Simulation summary

Q: What does ωB97X-D3(BJ) give for gaseous CF3CH=CF2⁻ (doublet, anion of: 1,1,3,3,3-pentafluoropropene)?
A: The ZPE correction is 1.039 eV.

Task: estimate the HSE06 (partly with r2SCAN force constants) + T-matrix and Boltzmann transport result for a vacancy on O's site in wurtzite ZnO (space group P63mc) (neutral, 1e20 defects/cm³) (remark: the same calculation in r2SCAN missed its lab check; the longest shear waves are probably too slow; a lower structure may have been missed; this charge state may not be the stable one).
Answer: ⟨τph-def⁻¹⟩ at 0.5 THz 0.027 ns⁻¹ and ⟨τph-def⁻¹⟩ at 1 THz 0.32 ns⁻¹

Task: estimate the DD-PBE0 on HSE06 geometries result for Ga on Zn's site next to a vacancy of Zn in InGaZnO4 (space group P2/m) (Ga and Zn ordered in rows, charge 0, spin 1/2, about Cs symmetry, nucleus: O with 3 In at 2.22 Å, with the most spin) (remark: this charge is never the stable one).
Answer: Fermi contact hyperfine coupling a_iso of ¹⁷O -48.4 MHz, ¹⁷O axial hyperfine parameter b with A∥ = a + 2b -125 MHz, CQ(¹⁷O) -14.0 MHz and Voronoi spin population of the atom 0.853 electrons

Q: What does ωB97X-D3(BJ) give for gaseous TiF2Cl2 (name: dichlorodifluorotitanium)?
A: The net Hirshfeld charge on the Ti atom is 0.63 e, the Hirshfeld charge on each F atom is -0.20 e and the Hirshfeld charge on each Cl atom is -0.12 e.

Q: What does BEEF-vdW on rescaled rev-vdW-DF2 geometries give for In in place of one Mo atom 4.6 Å below the Mo(100) surface (remark: the same calculation in rev-vdW-DF2 missed its lab check on pure metals)?
A: The substitution energy E_sub with InH3 gas minus 3/2 H2 as the In reservoir and solid Mo as the Mo reservoir is -0.57 eV.

Task: estimate the CCSD(T)//PBE0-D3(BJ) result for the gas-phase reaction Te(OiPr)2 → Te(OH)(OiPr) + propene (remark: not checked against measurements).
Answer: ΔrH(298 K) 69.7 kJ/mol

Q: What does detailed balance with unit sticking on optB88-vdW//rev-vdW-DF2 give for EtCpH adsorbed on Ni/Si-terminated NiSi(010) (axes b < a < c) (EtCpH: 1-ethylcyclopentadiene) (remark: the same calculation in rev-vdW-DF2 missed its lab check on binding energies)?
A: The log10 of the desorption rate constant in s⁻¹ at 200 °C is -5.4, the log10 of the desorption rate constant in s⁻¹ at 300 °C is -1.1 and the log10 of the desorption rate constant in s⁻¹ at 400 °C is 1.8.

Task: estimate the r2SCAN-D4/SMD//B3LYP-D4 result for the aqueous reaction CH3C(O)OOH + GeH2(OH)(SnH3) → CH3COOH + GeH2(OH)(OSnH3) (undissociated molecules at 1 mol/L in pure water, no explicit solvent) (remark: checked against only a few measurements).
Answer: Gibbs free energy change for the reaction at 25 °C -348.7 kJ/mol

Task: estimate the r2SCAN ΔSCF on r2SCAN+rVV10 geometries result for a C atom (in a molecule with no bond to the surface; bonded to H and 2 C) of intact adsorbed acetylacetone (enol) on amorphous SiO2 with 4.1 OH per nm² (coverage 0.69 per nm²) (remark: its lab check passed, but had no case like this; one small patch, and a learned potential made the glass; the surface is metastable, as it has a lower form).
Answer: EB(C 1s) (adsorbate-free surface E_vac = 0, calibrated to one experimental line) 290.06 eV

Task: estimate the LAK + Landauer transport result for the fcc Ir(111) / 7 atomic planes of Ta-terminated WC-type TaN(0001) / fcc Ir(111) junction (listed from the bottom up, matched at 16:13:16 surface cells, strained by up to 1.8%, each crystal's close-packed rows turned from the last one's by 14° then 14°, the two leads twinned) (remark: the same calculation in r2SCAN missed its lab check on sharp joins of pure metals; an idealized interface; tunneling, so only an order of magnitude).
Answer: RA product 54.8 fΩ m², average electron reflection coefficient 99.0 % and area-normalised Landauer conductance, G/A 0.01809 ×10¹⁵ S/m²

Q: What does rev-vdW-DF2 give for CHC adsorbed on the mixed cobalt/silicon-terminated (100) face of CoSi already covered with 9.4 SiCl species per square nanometer (1.17 nm² cell) (remark: this method missed its lab check on clean surfaces; the layer rearranges into a higher form than its reference, and a lower one may exist)?
A: The E_f (vs. CH4(g), H2(g)) is 4.65 eV and the change in adsorbate binding energy from the clean surface (positive = weakened, negative = strengthened) is 1.39 eV.

Q: What does CCSD(T)//ωB97X-D3(BJ) give for gaseous MgEtCl (name: chloro(ethyl)magnesium) (remark: not checked against measurements)?
A: The vertical ionisation energy (VIE) is 9.27 eV, the adiabatic ionization energy is 8.55 eV, the adiabatic electron affinity (AEA) is 0.54 eV and the VDE (anion) is 1.11 eV.

Q: What does rev-vdW-DF2 give for Zn(acac)* → Zn* + acac* on the Ir(111) surface (acac: acetylacetonate) (remark: this method missed its lab check)?
A: The barrier height from the adsorbed reactant to the transition state is 0.64 eV.

Q: What does hybrid DFT (HSE06) give for F on the O site complexed with a vacant La site in hexagonal lanthanum oxide (in its lowest form at each charge) (remark: not checked against measurements)?
A: The rate of change of the formation energy with equibiaxial tensile strain in (001), charge -4, Fermi level at the top of the valence band is -234 meV/%, the rate of change of the formation energy with uniaxial-stress tensile strain along [100], q = -4, Fermi energy at the valence band edge, lowest value over orientations is -46 meV/% and the maximum strain derivative of the defect formation energy over orientations, uniaxial tension along [100], charge state -4, Fermi level at the VBM is -34 meV/%.

Q: What does transition-state theory on ωB97M-V//r2SCAN+rVV10 give for SiCl4 adsorbed on Si(100)-(2×1), with one Cl on each dimer atom (1.18 nm² cell, gas at 10 Pa) (remark: not checked against measurements)?
A: The log10 of the fractional coverage of physisorbed or chemisorbed intact molecules in equilibrium with the gas at 250 °C, not counting reactions is -9.3.

Task: estimate the DD-RSH-CAM result for In on the Ca site in cubic calcium fluoride (remark: a charge may not be stable; the host's gap may be too wide; this method missed its lab check).
Answer: (4−/3−) CTL above the VBM 12.36 eV and (4−/3−) CTL below the CBM 0.98 eV

Task: estimate the ωB97M-V//ωB97X-D3(BJ) result for the gas-phase dissociative ionization e⁻ + RuCp(dmpd) → Ru(dmpd)⁺ + Cp + 2 e⁻ (dmpd: 2,4-dimethylpentadienyl) (remark: not checked against measurements).
Answer: reaction threshold energy from thermochemistry at 0 K 10.94 eV

Task: estimate the a collision-limit estimate on r2SCAN-D4//PBE0-D3(BJ) result for the gas-phase reaction LaCp2(NHtBu) → LaCp2 + NHtBu (remark: not checked against measurements).
Answer: upper limit of log10 k∞ (k∞ in s⁻¹) at 200 °C -18.9, upper limit of log10 k∞ (k∞ in s⁻¹) at 300 °C -12.2 and upper limit of log10 k∞ (k∞ in s⁻¹) at 400 °C -7.5

Task: estimate the DFT (LDA) result for C-substituted ZrO2 (monoclinic, P21/c) with a C cation fraction of 3.12% (stress-free, one quasi-random Zr31CO64 cell) (remark: not checked against measurements).
Answer: pseudocubic short-axis length 5.106 angstrom, intermediate pseudocubic lattice constant 5.158 angstrom and longest pseudocubic lattice constant 5.263 angstrom

Task: estimate the HSE06 on r2SCAN geometries result for a Zn atom (neighbours O at 1.88, 1.89, 1.92 and 2.11 Å; nearest metal Ga at 2.95 Å; 2.75 Å from the defect) at an O vacancy (charge +2; the missing O was bonded to 1 Ga and 3 Zn; nearest metals Zn at 2.0 Å, Zn at 2.5 Å, Zn at 2.7 Å, Ga at 2.8 Å and Ga at 3.1 Å) in amorphous oxide with a metal composition of In:Ga:Zn = 1:3:6 (remark: such values missed their lab check; a learned potential made the glass; includes a lasting rearrangement of the glass).
Answer: electric quadrupole interaction constant C_Q(⁶⁷Zn) 25.2 MHz and EFG tensor asymmetry 0.62

Q: What does r2SCAN + spin-orbit coupling give for trigonal strontium digermanide (r2SCAN structure)?
A: The ρ₀λ product along a (constant mean free path approximation) is 85.5 ×10⁻¹⁶ Ω m², the resistivity–mean free path product for transport along c, constant-λ approximation is 246 ×10⁻¹⁶ Ω m² and the ρ·λ (constant-MFP model, with ρ taken as 3/Tr σ) is 109 ×10⁻¹⁶ Ω m².

Task: estimate the optB88-vdW//r2SCAN+rVV10 result for Mo(CO)6 adsorbed on a full inhibitor layer of pyrrole (bound by pyrrole → C4H4N* + ½ H2; 4.7 per nm²) on clean W(110) surface (1.48 nm² cell) (remark: not checked against measurements).
Answer: molecular E_ads, negative for exothermic adsorption -0.80 eV

Task: estimate the HSE06-D3//r2SCAN+rVV10 result for H2S on rutile GeO2(110) with a fluorinated surface of 5.6 terminal and 5.6 bridging F per nm² (coverage 0.93 per nm², intact) (remark: not checked against measurements; depends on the slab's thickness).
Answer: adsorption energy E_ads (negative = exothermic) -0.28 eV

Task: estimate the hybrid DFT (HSE06) result for the Pt interstitial in β-silicon nitride (in the lowest form on its migration path) (remark: not checked against measurements).
Answer: lowest eigenvalue of the elastic dipole tensor in charge state 0 (positive for lattice expansion) 4.4 eV, middle principal value of the elastic dipole tensor Pij at q = 0 (positive = expands the crystal) 4.4 eV and maximum eigenvalue of the elastic dipole tensor Pij for q = 0 (positive = expansive) 8.0 eV